DFT results

InGaZnO₄ (amorphous), O atom (bonded to 1 In, 1 Ga and 2 Zn; 3.98 Å from the defect) at an O vacancy holding one H (charge +1; as H on metal; the missing O was bonded to 2 Ga and 1 Zn; nearest metals Ga at 1.8 Å, Zn at 2.0 Å, Ga at 2.8 Å, Zn at 3.2 Å and In at 3.3 Å) by r2SCAN (remark: such values missed their lab check; a learned potential made the glass) → NQCC C_Q for ¹⁷O 2.60 MHz, electric field gradient asymmetry parameter 0.58